First-principles data

GaAl5N6 (P31m)
functional: r²SCAN
lattice constant a: 5.401 Å
lattice constant c: 5.019 Å
density: 3.781 g/cm³
mean distance to the nearest neighbour: 1.892 Å

ZrNbVN3 (No. 182)
functional: r²SCAN
volume: 10.9 Å³ per atom

La2CuOsSi6 (Amm2)
functional: HSE03
density of states within about 0.4 eV of the Fermi level: 0.283 states/eV per atom
energy of mixing from LaCuSi3 and LaOsSi3 in the I4mm structure: -24.39 meV/atom

AgInC4N4 (No. 215), at 1.5 GPa
functional: B3PW91
calculated band gap: 6.00 eV

K2MoOF5 (No. 107)
functional: optB88-vdW
remark: doubtful
hole mass (harmonic mean over directions): 6.830 m_e

ZrTiTa2Mo6 (No. 38)
functional: r²SCAN
mean distance from Zr to its 8 nearest neighbours: 2.816 Å

Nb6MoW3 (No. 38)
functional: SG4
density of states within about 0.4 eV of the Fermi level: 0.864 states/eV per atom
energy of mixing from Nb3Mo2 and Nb3W2 in the I4/mmm structure: 0.506 meV/atom

NbNi (No. 123)
functional: LDA
bulk modulus: 225 GPa

dicalcium stannate (Ca2SnO4) (No. 55), at 9 GPa
functional: RS-DDH
calculated band gap: 5.68 eV
experiment: Ca2SnO4 (Pbam) at ambient pressure: band gap = 5.05 eV

K2Mg2Si2O7 (No. 162), at 3 GPa
functional: HSE06+BSE
refractive index at 589 nm with excitons: 1.751

HfZrNbN2 (No. 160)
functional: r²SCAN
resistivity from phonons at 300 K (in the basal plane): 42.91 μΩ cm
resistivity from phonons at 300 K (along c): 16.73 μΩ cm
electron-phonon coupling constant λ: 0.605
electrons' mean free path at 300 K: 4.797 nm

Ta10NiIr (No. 2)
functional: HSE06
density of states within about 0.4 eV of the Fermi level: 0.585 states/eV per atom

Ta3Mn3Ir3Al2Tl (No. 44), -1.5% biaxial strain in the (001) plane
functional: PET-OMat-S (machine-learned potential)
remark: without LO-TO splitting
highest zone-center phonon frequency: 326 cm⁻¹

chalcopyrite CuAlSe2 (I-42d), +2.25% uniaxial strain along [110], other dimensions held
functional: HSE06
calculated band gap: 2.18 eV
experiment: unstrained CuAlSe2 (chalcopyrite, I-42d): band gap = 2.67 eV (298 K)

Pb3SnSe4 (No. 166), -2% biaxial strain in the (0001) plane
functional: GFN1-xTB (tight binding)
remark: without LO-TO splitting
highest zone-center phonon frequency: 206 cm⁻¹

Sc3AlN4 (No. 166), -1% biaxial strain in the (0001) plane
functional: AM05
remark: doubtful: the gap is so narrow that the bands may be crossed or inverted
calculated smallest direct gap: 1.325 eV

ZrVRu2 (P4/mmm)
functional: PBEsol
volume: 15.0 Å³ per atom

ZnAlAsO (No. 29)
functional: r²SCAN
mean electron effective mass: 0.16 electron masses

LaHgHfBi3 (No. 11)
functional: r²SCAN-L
remark: doubtful: it includes the strain energy of another functional's geometry
formation energy: -0.40 eV per atom

Ti2VAl2 (Amm2)
functional: HSE06
remark: doubtful: it includes the strain energy of another functional's geometry
formation energy: -0.29 eV per atom

Mg4GaNbO8 (No. 216)
functional: HSE06
calculated band gap: 5.12 eV

B4P2AsSb (No. 160), at 3 GPa
functional: HSE06
calculated band gap: 0.84 eV

Sn3Pb6Si (No. 160)
functional: r²SCAN+rVV10
volume: 36.9 Å³ per atom

Pb2SnCdSe4 (No. 6)
functional: r²SCAN
lowest optical phonon at the zone centre (negative if imaginary): 21.19 cm⁻¹
mean electronic relative permittivity: 8.637
long-wavelength refractive index (mean over directions): 2.939